splitting of chemisorbed CH3CH into adsorbed CH2CH and a hydrogen adatom on Si-terminated NiSi2(111) was studied in rev-vdW-DF2, where its TS C···H distance (bond cleavage) equals 1.48 Å, its transition-state imaginary-mode wavenumber with immobile slab atoms, sign dropped equals 990 cm-1, its net Bader charge of the adsorbate at the transition state equals -0.95 e and its change in forward activation energy on including zero-point energy equals -0.17 eV. Br in place of one Ru atom 4.2 Å below the Ru(0001) surface was studied in rev-vdW-DF2 (remark: this method missed its lab check on pure metals), where its substitutional formation energy E_f (μ_Br from gaseous HBr minus 1/2 H2, μ_Ru from bulk solid Ru) equals 4.13 eV. gaseous Sn(dmamp) (name: (1-dimethylamino-2-methyl-2-propoxo)tin) was studied in ωB97M-V//ωB97X-D3(BJ) (remark: not checked against measurements), where its IP_vert equals 5.47 eV, its adiabatic ionization energy equals 5.32 eV, its adiabatic EA (anion rearranges during geometry optimization) equals 0.42 eV and its anion VDE (rearranged anion structure) equals 1.06 eV. LiNbO3 (R3c, no. 161) (LiNbO3-type, (0001)[-1100] shear, other stress components relaxed) was studied in r²SCAN, where its ε_⊥ (normal to the slip plane) at shear strain γ = 18.9% equals 3.1 %, its ε_⊥ (normal to the slip plane) at shear strain γ = 21% equals 3.9 % and its ε_⊥ (normal to the slip plane) at shear strain γ = 24.5% equals 5.3 %. Interstitial N in HfZrO4 (Pc) (an ordered alloy, in its lowest form at each charge) was studied in HSE (remark: not checked against measurements), where its variation in defect formation energy with Fermi level at the top of the valence band, charge state -1, isotropic volume change of -1.5% equals 104 meV, its variation in defect formation energy with Fermi level at the top of the valence band, charge state -1, isotropic volume change of +1.5% equals -95 meV, its ΔE_form (-2% biaxial strain, (001) plane, q = -1, E_F at VBM) equals 76 meV, its ΔE_form (+2% biaxial strain, (001) plane, q = -1, E_F at VBM) equals -77 meV, its change in defect formation energy at -1% strain under uniaxial stress along [100], charge state -1, Fermi level at the VBM equals 0 meV and its change in defect formation energy at +1% strain under uniaxial stress along [100], charge state -1, Fermi level at the VBM equals -3 meV. SiMe3F adsorbed on bare Cu(111) (molecular adsorption, coverage 1.14 nm⁻²) was studied in r2SCAN+rVV10, where its shortest interfacial F-Cu bond, adsorbate F to substrate Cu equals 2.43 Å and its largest Si-F bond length change, adsorbed minus free molecule equals 0.021 Å. An O atom (of a hydroxyl; neighbours Ga at 1.87 Å (which has 4 O), Ga at 1.92 Å (5 O); H at 1.004 Å; 1.0 Å from the defect) at an O vacancy holding two H (charge +2; as one H on metal and a hydroxyl; the missing O was bonded to 2 Ga and 1 Zn; nearest metals Ga at 1.8 Å, Ga at 1.9 Å, Zn at 2.1 Å, Ga at 2.5 Å and Ga at 3.7 Å) in amorphous oxide with a metal composition of In:Ga:Zn = 2:1:1 was studied in LAK on r2SCAN geometries (remark: such values missed their lab check; a learned potential made the glass), where its oxygen-17 quadrupolar coupling C_Q equals 6.27 MHz and its EFG asymmetry parameter η equals 0.71. gaseous AlCl(dmae) (name: chloro(2-dimethylaminoethoxo)aluminium) was studied in ωB97M-V//ωB97X-D3(BJ) (remark: not checked against measurements), where its adiabatic electron affinity (AEA) equals 1.21 eV. Al/Ni-terminated NiAl(110) with adsorbed CH was studied in optB88-vdW//rev-vdW-DF2 (remark: the same calculation in rev-vdW-DF2 missed its lab check), where its energy of formation from CH4(g) and H2(g) equals 1.44 eV. Within transition-state theory on optB88-vdW//r2SCAN+rVV10, the reaction [C2H3O2]* + Hf(NMe2)4 → NMe2* + [C2H3O2]Hf(NMe2)3 (Hf(NMe2)4 = tetrakis(dimethylamido)hafnium) at a full inhibitor layer of acetic acid (bound by AcOH + OH* → C2H3O2* + H2O; 3.4 per nm²), less one molecule per cell, on amorphous WO3 surface bearing 4.1 OH groups per square nanometer, a model of the native oxide on W metal (surface cell area 1.46 nm², p = 10 Pa) (remark: not checked against measurements; from a constrained structure, not a true saddle; may be too low, as electrons probably enter the slab's coarsely sampled conduction band; one patch of a glass that a learned potential made; with estimated vibrations) is found to have a log10(k/s⁻¹) from the adsorbed state at 250 °C of -2.9. Within r2SCAN+rVV10, the reaction Al(NMe2)2* + F* → AlF(NMe2)2(g) at the added Al atom (originally bonded to 5 F) on α-AlF3(01-12) with one added AlF3 unit (1.92 nm² cell) (remark: not checked against measurements) is found to have an E_des(etch product) of 4.31 eV. N on O's site next to interstitial Cu in monoclinic HfO2 (P21/c) (in its lowest form at each charge) was studied in DD-r2SCAN (remark: its two charges lie on unlike sites or axes; not checked against measurements), where its (0/+) CTL above the VBM equals 2.85 eV, its d(E_T − E_V)/dp, +1/0 level equals 6 meV/GPa and its pressure coefficient of E_C − ε(+1/0) equals 2 meV/GPa. Within rev-vdW-DF2, the dissociation of adsorbed Ta(CH2)(CH3) into adsorbed Ta(CH3) and CH2 on the Si-terminated TaSi2(10-12) surface is found to have a TS Ta···C distance (bond cleavage) of 2.66 Å, a transition-state imaginary-mode wavenumber with immobile slab atoms, sign dropped of 124 cm-1, a net Bader charge of the adsorbate at the transition state of -0.39 e and a change in forward activation energy on including zero-point energy of -0.03 eV. atomic H adsorbed on Ni-terminated δ-Ni2Si(100) (axes b < a < c) precovered with 1.9 (EtCp) per nm² (in-plane cell area 1.57 nm²) was studied in r2SCAN+rVV10//rev-vdW-DF2 (remark: the same calculation in rev-vdW-DF2 missed its lab check on clean surfaces; the clean surface's cell may differ in width), where its change in adsorption energy relative to the clean surface (positive = weaker binding) equals 0.16 eV. Within r²SCAN, C on Si's site next to interstitial C in diamond cubic Si (Fd-3m) (charge 0, D2d symmetry, local vibrational mode: the highest of 3, mainly a stretch of C-C) (remark: the ground state's spin is unsure) is found to have a harmonic vibrational wavenumber of 1147 cm-1, a harmonic vibrational frequency (64-site supercell, single k-point) of 1155 cm-1 and a harmonic frequency with both ¹²C atoms of the defect replaced by ¹³C of 1102 cm-1. non-polar orthorhombic (Pbcn) HfO2 with Zr on 75% of the cation sites, with the dopants filling adjacent cation planes in turn, normal to the polar phase's c axis (stress-free, Zr24Hf8O64 cell) was studied in r2SCAN+rVV10 (remark: not checked against measurements), where its energy relative to the polar orthorhombic Pca2_1 phase equals 99.0 meV per formula unit. Within rev-vdW-DF2, HfBr3 (P6_3/mcm, no. 193) (remark: has imaginary modes; open d shells are described poorly without a U) is found to have a relative energy of a competing P-1 phase (this structure = 0) of 0.029 eV atom⁻¹. Within PBEsol on r2SCAN+rVV10 geometries, perovskite-type SrZrO3 ((110) film, +2% biaxial epitaxial strain, Pnma, a_pc ≤ b_pc) (remark: not checked against measurements) is found to have an average Born effective charge of O along the a axis of -2.83 e, an average Born effective charge of O along the b axis of -2.83 e and a site-averaged BEC of O along c of -2.78 e. Within PBEsol + SOC + Landauer transport, the (32-51) twin boundary in hexagonal close-packed hafnium (remark: the same calculation in r2SCAN missed its lab check) is found to have a specific resistance of 2.03 fΩ m², a ⟨R⟩, average electron reflection probability of 50.8 % and a ballistic Landauer conductance per unit area of 0.2500 ×10¹⁵ S/m². Within r2SCAN+rVV10 on rev-vdW-DF2 geometries, one Zn atom on free-standing monolayer 1H-NbS2 with two S vacancies, one in each face and as close as they can be (remark: not checked against measurements; noisy, as this method makes the sheet falsely magnetic) is found to have a through-plane migration barrier across the sheet from the landing site of 1.77 eV. a free-standing (-111) slab of monoclinic (P21/c) HfO2 with 6 cation layers (bare, doped with 1 Al for Hf and 1 interstitial H per 44 Å² cell, dopants in the middle layers) was studied in one-shot HSE06 on r2SCAN+rVV10 orbitals and geometries (remark: not checked against measurements), where its energy of solution of aluminum from corundum and H2O, forming monoclinic HfO2 equals 1.227 eV per Al. Within ωB97M-V/C-PCM//B3LYP-D4, the aqueous cleavage of the Si-O bond of SiF-O at a corner of the cage Si4O6, whose other corners bear H (a cluster model of SiO2) by F⁻ (associative pathway, 3 additional explicit waters, etchant concentration 1 mol/L) (remark: this method missed its lab check; rough, as its top isn't a saddle) is found to have a free energy of activation ΔG_act (25 °C, max. rise from reactants or any prior minimum) of 46.3 kJ mol⁻¹ and a log10 of the per-bond transition state theory rate in s⁻¹ at 25 °C in 1 M etchant of 4.7. an initially bare In2O3(111) slab in the bixbyite structure with 6.8 O/nm² removed and 2 Br added in place of each (surface area of 1.78 nm² per cell) was studied in r2SCAN+rVV10 (remark: a rebuilt layer, which a real surface needn't reach), where its vacuum-level shift ΔE_vac from the unmodified surface, with the slab-interior potential as reference equals 1.41 eV. the Σ3 [1-10] (44-5)/(-2-27) asymmetric tilt boundary in fcc iridium was studied in PBEsol + SOC + Landauer transport (remark: the same calculation in r2SCAN missed its lab check), where its specific resistance equals 0.595 fΩ m², its mean electron reflectance with the (44-5) grain as the incident side equals 51.4 %, its mean electron reflectance with the (-2-27) grain as the incident side equals 54.3 % and its ballistic Landauer conductance per unit area equals 0.8887 ×10¹⁵ S/m².